First-principles data

formula & symmetry & case & functional & remark & defect formation energy [eV] \\
\hline
Ag$_2$BiO$_3$ & Pc, No. 7 & neutral Ag monovacancy (site 1 of 4), 24-atom cell, chemical potentials of the pure elements & DFT (PBE) & doubtful: it includes the strain energy of another functional's geometry & 0.58 \\
GeHf$_4$O$_{16}$Si$_2$Sn & P-4m2, No. 115 & neutral O monovacancy (site 2 of 4), 24-atom cell, chemical potentials of the pure elements & DFT (PBEsol) & doubtful & 3.58 \\